First-principles data

formula; symmetry; method; mixing energy relative to LiTaO3 and LiNbO3 in the R3c structure [meV atom⁻¹]
Li2TaNbO6; R3; WC; 1.322